Q: What does HSE give for Cu on Si's site in 4H-SiC (P63mc) (4H polytype, charge -2, spin 1/2, on the hexagonal site of Si, about Cs symmetry, nucleus: C with 4 Si at 1.88 to 1.90 Å, 4.76 Å from the atom with the most spin, mean of 4 alike)?
A: The smallest-magnitude principal value of the ¹³C hyperfine tensor is 2.15 MHz, the ¹³C hyperfine tensor eigenvalue with the second-largest absolute value is 2.30 MHz, the largest-magnitude principal component of the carbon-13 HFC tensor is 4.82 MHz and the core-polarization contribution to the ¹³C isotropic hyperfine coupling constant is -0.73 MHz.